Computed values

- Co(0001) (P6₃/mmc) covered by TaC(100) (Fm3̄m): r²SCAN+rVV10 ideal work of separation 3.02 J/m^2, minimum interfacial distance 2.17 angstrom, contact potential across the interface -1.53 eV
- ZnTiO₃(0001) (R3̄) covered by MoS₂(0001) (R3m): r²SCAN+rVV10 ideal work of separation 0.459 J/m^2, minimum interfacial distance 2.70 angstrom, interface dipole barrier -0.539 eV
- C(110) (Fd3̄m) covered by BN(110) (F4̄3m): r²SCAN+rVV10 ideal work of separation 7.77 J/m^2, minimum interfacial distance 1.52 angstrom
- YOF(0001) (R3̄m) covered by TeO₂(101) (P4₁2₁2), coincidence cell 3: r²SCAN+rVV10 ideal work of separation 0.290 J/m^2, minimum interfacial distance 2.43 angstrom, interface dipole barrier -0.0159 eV
- CaF₂(110) (Fm3̄m) covered by Ca₃SiO(100) (Pnma): r²SCAN+rVV10 ideal work of separation 1.14 J/m^2, minimum interfacial distance 2.21 angstrom, interface dipole barrier 0.831 eV
- Li₃TaO₄(001) (C2/c) covered by Si(100) (Fd3̄m): r²SCAN+rVV10 ideal work of separation 0.972 J/m^2, minimum interfacial distance 1.68 angstrom, interface dipole barrier 1.38 eV
- Fm-3m ZrN(100) on Fm-3m LiI(100): r²SCAN+rVV10 (remark: this method failed a lab check: work of separation) ideal work of separation 0.490 J/m^2
- C2/m Hf2Te(001) on C2/c SrGa4O7(110): r²SCAN+rVV10 (remark: this method failed a lab check: work of separation) ideal work of separation 1.69 J/m^2
- V(111) (Im3̄m) covered by Dy(0001) (P6₃/mmc): r²SCAN+rVV10 ideal work of separation 3.36 J/m^2, minimum interfacial distance 2.63 angstrom, contact potential across the interface -0.580 eV
- Im-3m K(100) on Pnma Ni3B(011), fit 2: r²SCAN+rVV10 ideal work of separation 1.39 J/m^2, minimum interfacial distance 2.99 angstrom, contact potential across the interface -2.63 eV
- BaZrO₃(100) (Pm3̄m) covered by LaCuO₂(011̄2) (R3̄m): r²SCAN+rVV10 ideal work of separation 1.09 J/m^2, minimum interfacial distance 2.12 angstrom, interface dipole barrier -0.0281 eV
- Pd₅B₂(201) (C2/c) covered by Ti₂AlN(0001) (P6₃/mmc): r²SCAN+rVV10 ideal work of separation 4.92 J/m^2, minimum interfacial distance 2.30 angstrom, contact potential across the interface 0.00560 eV
- BiVO₄(010) (C2/c) covered by Cs₂PtC₂(112̄0) (P3̄m1): r²SCAN+rVV10 ideal work of separation 0.811 J/m^2, minimum interfacial distance 2.73 angstrom, interface dipole barrier -2.85 eV
- TiSi(110) (Pnma) covered by TaN(101̄0) (P6̄m2): r²SCAN+rVV10 ideal work of separation 2.18 J/m^2, minimum interfacial distance 1.76 angstrom, contact potential across the interface 1.03 eV
- WC(112̄0) (P6̄m2) covered by FeAl₆(001) (Cmcm), coincidence cell 2: r²SCAN+rVV10 ideal work of separation 4.14 J/m^2, minimum interfacial distance 1.95 angstrom, contact potential across the interface -0.361 eV
- YSi(001) (Cmcm) covered by PaAs₂(001) (P4/nmm): r²SCAN+rVV10 ideal work of separation 1.30 J/m^2, minimum interfacial distance 2.74 angstrom, contact potential across the interface 1.42 eV